DFT results

Crystal & Space group & System & Method & Remark & Surface energy [J/m2] \\
\hline
CaWO$_4$(100) surface & I4$_1$/amd & d$_{slab}$ = 7.4 Å & MACE-MPA-0 (machine-learned potential) & - & 0.37 \\
MnBiS$_2$Cl(010) surface & Pnma & d$_{slab}$ = 5.7 Å & DFT-HSE06 & not the ground state & 0.58 \\
IrRh$_4$Al$_5$(101) surface & P4/mmm & d$_{slab}$ = 11.7 Å & DFT-PBEsol & - & 2.85 \\
CaZn2AlSi & I-4m2 & (100) surface, 10.0 Å film & r2SCAN+rVV10 & - & 1.13 \\